optB88-vdW//rev-vdW-DF2 run on reaction Ir(C2H4)2(acac)* → Ir(C2H4)2* + acac* on Ir(111) precovered with 5.6 CO per nm², 1.61 nm² cell, acac: acetylacetonate (remark: the same calculation in rev-vdW-DF2 missed its lab check on clean surfaces' barriers; DFT didn't follow the whole path) finished: activation barrier from the adsorbed reactant = 0.68 eV, energy of the transition state relative to the gas-phase reactant = -1.01 eV
optB88-vdW//rev-vdW-DF2 run on reaction Ru(cymene)(chd)* → Ru(cyclo[C(CH(CH2)(CH3))CHCHC(CH3)CHCH])(chd)* + H* on Ru(10-15) precovered with 11.8 H per nm², 1.69 nm² cell, chd: 1,3-cyclohexadiene, cymene: p-cymene (remark: the same calculation in rev-vdW-DF2 missed its lab check on clean surfaces' barriers; an adsorbate's ring lies on the surface, and has nearly left its metal; an adsorbed state may be short-lived; it may split as it lands; the barrier may be far too high, as the path may not begin at the reactant's lowest pose) finished: activation barrier from the adsorbed reactant = 1.20 eV
optB88-vdW//rev-vdW-DF2 run on the reaction cyclo[CH2CH2CH2CHCH]* → cyclo[CH2CH2CHCHCH]* + H* on Rh(100) (remark: the same calculation in rev-vdW-DF2 missed its lab check) finished: activation barrier from the adsorbed reactant = 0.29 eV, energy of the transition state relative to the gas-phase reactant = -1.22 eV
RPBE//rev-vdW-DF2 run on Al(CH3CH(CH2)CH3)3F* → Al(CH3CH(CH2)CH3)2F* + CH3CH(CH2)CH3* on the Al/Ru-terminated RuAl(110) surface finished: activation barrier from the adsorbed reactant = 0.34 eV